compound  case  functional  remark  ΔBE(In 3d) relative to the In mean in the defect-free film [eV]
amorphous In-Ga-Zn oxide (In:Ga:Zn = 1:4:1)  In atom (with a share of the trapped electrons; neighbours O at 2.05, 2.14, 2.34 and 2.41 Å; nearest metal Ga at 2.78 Å; 1.84 Å from the defect) at an O vacancy (charge 0; the missing O was bonded to 3 In and 1 Ga; nearest metals Ga at 1.6 Å, In at 1.8 Å, In at 2.6 Å, In at 2.7 Å and Ga at 3.2 Å)  HSE06 ΔSCF on r²SCAN geometries  not checked against measurements; a learned potential made the glass  0.11